Computed values

* BF3 adsorbed on bare AlN(10-10), coverage 1.08 per nm², intact: r2SCAN+rVV10 (remark: at best metastable, as a reacted form is lower in r2SCAN+rVV10; a bond of the surface opens) shortest bond from adsorbate F to surface Al 1.86 Å, shortest bond from adsorbate B to surface N 1.56 Å, largest change in B-F bond length on adsorption 0.196 Å
* α-quartz SiO2(10-10) carrying 7.6 vicinal silanols per nm² of surface, reaction O-H* + InMe3 → O-InMe2* + CH4 (first ligand exchange), surface cell area 1.31 nm²: transition-state theory on ωB97M-V//r2SCAN+rVV10 with a CCSD(T) cluster correction (remark: r2SCAN+rVV10 missed its lab check on barriers) log10 of the rate constant of crossing the barrier in s⁻¹ (from the adsorbed state, 300 °C) 7.7, log10 of the rate constant of crossing the barrier in s⁻¹ (from the adsorbed state, 400 °C) 8.4